DFT results

Calculations on the hydrogen interstitial in RhAl (Pm-3m, No. 221) (most stable site, H next to 2 Rh, H taken from H2 gas) with r2SCAN+rVV10 on rescaled r2SCAN geometries (remark: not checked against measurements) yield a solution energy E_sol excluding zero-point energy of 1.40 eV and a ZPE-corrected solution energy (ZPE from r2SCAN) of 1.44 eV.

With rev-vdW-DF2//r2SCAN+rVV10, we obtain for the etch step (*Si)2(*SiCl)GeCl + HCl(g) → (*Si)(*SiCl)GeCl2 + *SiH (HCl breaking the Ge-Si back bond; Ge in place of the reacting Si atom) on Si(100)(2×1)-Cl, one Cl atop each dimer atom (1.18 nm² cell) (remark: not checked against measurements) a binding energy of the reactant on the surface before reaction (negative if bound) of -0.16 eV and an E(product) − E(separated reactants) of 0.43 eV.

Calculations on a Zn atom (bonded to 4 O; 3.14 Å from the defect) at interstitial H (charge -1; as H on metal; nearest metals Zn at 1.7 Å, Zn at 1.8 Å, Zn at 2.4 Å, Zn at 2.6 Å and Zn at 2.6 Å) in amorphous In-Ga-Zn oxide (In:Ga:Zn = 1:1:4) with LAK on r2SCAN geometries (remark: such values missed their lab check; a learned potential made the glass; usually not the lowest form at this charge) yield a ⁶⁷Zn C_Q of -21.5 MHz.

With harmonic transition-state theory on RPBE//rev-vdW-DF2, we obtain for the reaction SiF(CH3)3* → SiF(CH3)2* + CH3* on Ru(0001) (remark: the reactant is unbound in this method, so this means little) a log10(k_1/s⁻¹), forward step, T = 200 °C of -6.0, a log10(k_1/s⁻¹), forward step, T = 300 °C of -3.2 and a log10(k_1/s⁻¹), forward step, T = 400 °C of -1.2.

With HSE06 hybrid DFT, we obtain for the vacancy–arsenic complex (V(C)–As(C)) in cubic diamond (C) (in its lowest form at each charge) a charge-state -1 relaxation volume, Fermi level pinned to the valence band edge of 4.9 Å^3, a relaxation volume in charge state -1 with the Fermi level at the conduction band minimum of 4.1 Å^3, a strain derivative of the defect formation energy, dE_f/dε, for biaxial tension in the (001) plane, q = -1, E_F at the VBM of -254 meV/%, a rate of change of the formation energy with uniaxial-stress tensile strain along [110], q = -1, Fermi energy at the valence band edge, lowest value over orientations of -300 meV/% and a formation energy change per unit tensile strain under [110] uniaxial stress, highest value over orientations, q = -1, E_F at the valence band maximum of 49 meV/%.

With HSE06 on r2SCAN geometries, we obtain for a Ga atom (bonded to 4 O; 3.87 Å from the defect) at an O vacancy (charge 0; the missing O was bonded to 2 In, 1 Ga and 1 Zn; nearest metals Zn at 1.5 Å, In at 1.9 Å, Ga at 2.1 Å, In at 3.0 Å and Ga at 3.6 Å) in a-InGaZnO₄ cooled at a rate of 3 × 10¹² K/s (remark: such values missed their lab check; a learned potential made the glass; includes a lasting rearrangement of the glass) a C_Q(⁷¹Ga) of 32.3 MHz.

With RPBE ΔSCF on r2SCAN+rVV10 geometries, we obtain for a C atom (bonded to H and 2 C, and to Ru of the surface; one of 4 alike) of intact adsorbed benzotriazole on bare RuAl(110) (coverage 1.00 per nm²) (remark: its lab check passed, but had no case like this) a C 1s BE (vs. E_F, one-point calibration to experiment) of 284.42 eV.

Calculations on hexagonal PrScO₃ with 4H stacking (stress-free) with r2SCAN+rVV10 (remark: not checked against measurements; the 4H hexagonal cell's phonons weren't tested) yield an excess energy over the perovskite form of 679.3 meV per formula unit.

Calculations on Al substitution for Ni at the (110) TB in MnP-type NiSi (one solute atom per 0.68 nm²) with RPBE (remark: not checked against measurements) yield an E_seg,min (from a substitutional site in bulk NiSi, negative if bound) of -0.58 eV.

With transition-state theory on HSE06-D3(BJ)//r2SCAN+rVV10, we obtain for the reaction Ru(cymene)(chd) → Ru(cymene)* + chd (with one of the surface's OH pulled off it and onto the Ru in the product's settled form; Ru(cymene)(chd) = (1,3-cyclohexadiene)(p-cymene)ruthenium) on Cu₂O(100) with a bridging OH density of 5.6 nm⁻², as a model of the native oxide on Cu (1.43 nm² cell, gas at 10 Pa) (remark: r2SCAN+rVV10 missed its lab check on sticking probabilities; a higher saddle may lie on the way; a lower path may exist; crowded by its periodic images; the saddle may be that of another motion; with estimated vibrations) an Arrhenius E_a of the reaction from the adsorbed state at 250 °C of 2.63 eV and a log10 of the rate constant from the adsorbed state in s⁻¹ at 250 °C of -14.1.

Calculations on Te-doped anatase TiO₂ (1 Te replacing Ti per 16 f.u.) (stress-free, space group P-4m2, the ideal anatase cell's axes a ≤ b, single domain at 0 K and fixed strain) with DFT-LDA (remark: the same calculation in r2SCAN+rVV10 missed its lab check; functionals give different space groups; the gap is narrow, which makes responses unsure) yield an isotropic average of the static dielectric tensor of 53.3, an ε_a(0) of 64.8, a static dielectric tensor component ε_bb of 64.8 and an ε_c(0) of 30.4.

Calculations on the net reaction Rh(CH₂CHCH₂)₃ + 29/3 O₂ → Rh + 9 CO₂ + 37/6 H₂ + 4/3 H₂O (solid Rh, all other species gaseous) with CCSD(T) with measured sublimation enthalpies yield a Δ_rH(298 K) of -42.79 eV.

With ωB97M-V/SMD//B3LYP-D4, we obtain for the first transition state in the aqueous cleavage of the Si-O bond of Si(OSiH3)(OH)2-OSiH3 (a cluster model of SiO2) by NH2O⁻ (3 further explicit waters, etchant at 1 mol/L, associative path; at this point: Si-O forms) a Si–O(leaving group) Wiberg bond index of 0.68, an IAO atomic charge at the Si centre of 1.88 e, an IAO partial charge of the leaving oxygen atom of -1.02 e and a WBI(Si–O, forming) of 0.19.

With ωB97X-D3(BJ), we obtain for the gas-phase oxidative addition IrCp(CO) + HCl → IrHCpCl(CO) a molar reaction entropy Δ_rS at T = 298 K and p = 1 bar of -157.8 J/(mol K) and a zero-point energy correction to the reaction enthalpy of 12.4 kJ/mol.

Calculations on substitutional lead in Al (Fm-3m, No. 225) with RPBE + defect scattering theory yield a residual resistivity increase per at.% of defects, dilute limit of 0.885 μΩ cm per at.%.

With r2SCAN+rVV10, we obtain for an unsupported 4-cation-layer ZrO₂ (100) slab cleaved from the tetragonal P42/nmc phase (indexed on a 3.6 × 3.6 × 5.2 Å cell, bare) (remark: not checked against measurements; the film left that phase as it relaxed, and what it became depends on the search) a mean QTAIM charge of the cations in cation plane 1 from the surface (top and bottom averaged) of 2.61 e and a mean QTAIM charge of the cations in cation plane 2 from the surface (top and bottom averaged) of 2.63 e.